Simulation summary

We ran transition-state theory on rev-vdW-DF2//r2SCAN+rVV10 on the reaction Mo(CO)6 → Mo(CO)5* + CO* at a full inhibitor layer of benzotriazole (bound by benzotriazole → C6H5N3*; 2.0 per nm²), less one molecule per cell, on clean W(110) (surface cell area 1.48 nm², p = 10 Pa) (remark: not checked against measurements; an upper limit; with estimated vibrations) and found that its decadic logarithm of the reaction probability per incident molecule at 250 °C is 0.0.
We ran transition-state theory on r2SCAN+rVV10 on the reaction MeSH → CH3S* + H* (MeSH = methanethiol) on clean Mo(110) (surface cell area 1.12 nm², p = 10 Pa) (remark: this method missed its lab check on sticking probabilities; an upper limit; no saddle was found) and found that its decadic logarithm of the reaction probability per incident molecule at 250 °C is 0.0.
We ran transition-state theory on rev-vdW-DF2//r2SCAN+rVV10 on the reaction [C4H9S]* + Mo(C6H6)2 → [C4H9S]Mo(C6H6)* + C6H6 at a full inhibitor layer of butanethiol (bound by BuSH → C4H9S* + ½ H2; 5.6 per nm²) on bare TiN(100) (1.78 nm² cell, gas at 10 Pa) (remark: not checked against measurements; a structure isn't fully relaxed; from a constrained structure, not a true saddle; its electronic state is in doubt; the reference layer relaxed to a lower form; with estimated vibrations) and found that its decadic logarithm of the reaction probability per incident molecule at 250 °C is -58.9.